Calculated properties

CdO (0001) surface (space group P63/mmc, #194), 9.5 Å slab; PBEsol; E_vac − E_VBM: 5.38 eV
Sr3CaS4 (110) surface (space group P4/mmm, #123), 14.7 Å slab; r²SCAN; E_vac − E_VBM: 4.79 eV
Ga4AlSb5 (space group I-4), (100) surface, 4.8 Å film; r²SCAN; E_vac − E_VBM: 4.60 eV
ZnAlAsS (11-20) surface (space group R3m, #160), 5.9 Å slab; N12; E_vac − E_VBM: 5.31 eV
CuF3, neutral missing F atom (VF) in a sheet, simulation box of 32 atoms; r²SCAN (remark: doubtful); E_vac − E_VBM: 9.12 eV
BaSrSi (100) surface (space group Pnma, #62), 16.8 Å slab; PBEsol; E_vac − E_VBM: 1.78 eV
Sn3Se3S, 2D slab; N12-SX; E_vac − E_VBM: 5.01 eV
ScOCl (space group Pmmn, #59), 2D slab, 1 ML; r2SCAN+D3(BJ); E_vac − E_VBM: 8.71 eV
Sr2MnO3Cl (space group P4/nmm), (100) surface, 9.6 Å film; HSE06; E_vac − E_VBM: 4.30 eV
Li2BaSrBi2 (11-20) surface (space group P-3m1, #164), 7.4 Å slab; HSE06; E_vac − E_VBM: 3.77 eV
CuGaSTe (010) surface (space group Cc, #9), 4.0 Å slab; PBEsol; E_vac − E_VBM: 5.44 eV
K2NiF4 (space group I4/mmm), (001) surface, 19.4 Å film; r2SCAN+rVV10 (remark: not the ground state); E_vac − E_VBM: 4.32 eV